Calculated properties

ZrNi2In3 (P6/mmm) by DFT-LDA => V/N 17.5 Å^3/atom
ordered Mg0.875Zn0.125 (No. 187), -0.5% uniaxial strain parallel to [1-100] by GGA-PBEsol => V/N 21.0 Å^3/atom
MnFe2PdNi2 (No. 47), 1.5 GPa by PET-OMat-S (machine-learned potential) => V/N 11.5 Å^3/atom
Cu2ZnZrSe4 (No. 121) by vdW-DF-cx => V/N 23.4 Å^3/atom